Task: estimate the optB88-vdW//r2SCAN+rVV10 result for the reaction [C4H9S]* + ZrCl4 → Cl* + [C4H9S]ZrCl3 at a full inhibitor layer of butanethiol (bound by BuSH + OH* → C4H9S* + H2O; 3.3 per nm²) on a-HfO₂ slab with 6.7 surface OH per nm² (1.19 nm² supercell) (remark: not checked against measurements; one patch of a glass that a learned potential made).
Answer: energy of the separated products relative to the separated reactants 0.50 eV